First-principles data

Formula; Space group; System; experiment; Functional; Remark; Highest zone-center phonon [cm-1]
F; R-3m, no. 166; -; -; rVV10; without LO-TO splitting; 932
Zr2N2Te; P6_3/mmc, no. 194; +2% biaxial strain in the (0001) plane; -; PET-MAD-S 1.6 (machine-learned potential); without LO-TO splitting; 635
ZnCdMg2O4; Pmmm, no. 47; -; -; vdW-DF-cx; without LO-TO splitting; 551
InCuNi2; Fm-3m, no. 225; -; -; SevenNet-0 (machine-learned potential); without LO-TO splitting; 195
Cd2GeSiP4; I-4, no. 82; at 3 GPa; -; r2SCAN; without LO-TO splitting; 486
MgCaAsBr; P4/nmm, no. 129; -; -; PBEsol; without LO-TO splitting; 280
Cu7Ag; P4/mmm, no. 123; -; -; PBEsol; without LO-TO splitting; 255
MoCr2Nb2Ta; Cmmm, no. 65; -; -; r2SCAN; without LO-TO splitting; 261
Nb3Sr2NaO10; P4/mmm, no. 123; -; -; r2SCAN; without LO-TO splitting; 944
ZnBaO2; P3_121, no. 152; -2% uniaxial strain along [1-100]; -; HSE06; without LO-TO splitting; 639
SnCo2Mn; Fm-3m, no. 225; -1.5% biaxial strain in the (001) plane; -; PBEsol; without LO-TO splitting; 257
NbYO4; I4_1/amd, no. 141; +4.5% shear strain between [100] and [001]; unstrained NbYO4 (M fergusonite (monoclinic), C2/c): highest zone-centre phonon = 815 cm⁻¹ (powder, Raman-active modes only, Raman spectroscopy); PBEsol; without LO-TO splitting; 898
Pt2P3N; P21; -; -; MACE-MPA-0 (machine-learned potential); without LO-TO splitting; 571
Mg2Hg2S3Se; Pmm2, no. 25; on the lattice of Cd2Mg2S3Se; -; r2SCAN; without LO-TO splitting; 367
AlGa3Ca2; Cm, no. 8; -; -; PBEsol; without LO-TO splitting; 291
AlCuNi2; P4/mmm, no. 123; -; -; PET-OMAD-S (machine-learned potential); without LO-TO splitting; 329
Al5CoTa; P4/mmm, no. 123; -; -; EAM (force field); "doubtful: it relaxed to a cell whose proportions differ from the given one's by over 8%; without LO-TO splitting"; 307
NbTa5Ti2; I4/mmm, no. 139; -; -; HSE06; without LO-TO splitting; 227
Al3InAs4; Pmm2, no. 25; -; -; PBEsol+D3(BJ); without LO-TO splitting; 385
ScNaSeTe; R3m, no. 160; -; -; PBEsol; without LO-TO splitting; 264
TaHf2N3; Immm, no. 71; -; -; r2SCAN; without LO-TO splitting; 559
Al2ScCNO; R-3m, no. 166; -; -; SevenNet-l3i5+D3(BJ) (machine-learned potential); without LO-TO splitting; 745
CsGaH4; F-43m; -; -; r2SCAN; without LO-TO splitting; 1849
Sn2STe; R-3m; on the lattice of Pb2STe; -; PBEsol; without LO-TO splitting; 193